Computed values

PBEsol run on InAl3N4 (space group Pm) (remark: without LO-TO splitting) finished: highest phonon wavenumber at q = 0 (without LO–TO splitting) = 770 cm-1
r2SCAN run on Si3As4 (space group P6_3/m, no. 176) (remark: without LO-TO splitting) finished: highest phonon wavenumber at q = 0 (without LO–TO splitting) = 420 cm-1
PET-OMAD-S (machine-learned potential) run on B2PSb (space group R3m, no. 160) (remark: without LO-TO splitting) finished: highest phonon wavenumber at q = 0 (without LO–TO splitting) = 761 cm-1
r2SCAN run on Fe2CuAl3 (space group P4/mmm, no. 123), -1.5% uniaxial strain along [110] (remark: without LO-TO splitting) finished: highest phonon wavenumber at q = 0 (without LO–TO splitting) = 367 cm-1
r2SCAN run on MoRuIrO6 (space group P3m1, no. 156), +1% biaxial strain in the (0001) plane, other dimensions held (remark: without LO-TO splitting) finished: highest phonon wavenumber at q = 0 (without LO–TO splitting) = 609 cm-1
MACE-MPA-0 (machine-learned potential) run on Ti4Ta4SiGe3 (space group Amm2), -2.4% biaxial strain in the (100) plane (remark: without LO-TO splitting) finished: highest phonon wavenumber at q = 0 (without LO–TO splitting) = 382 cm-1
HSE06 run on GdGa3O6 (space group R3, no. 146), +1.2% uniaxial strain along [0001] (remark: without LO-TO splitting) finished: highest phonon wavenumber at q = 0 (without LO–TO splitting) = 693 cm-1
PET-OMat-S (machine-learned potential) run on ScTi2Zn6 (space group P6/mmm) (remark: without LO-TO splitting) finished: highest phonon wavenumber at q = 0 (without LO–TO splitting) = 249 cm-1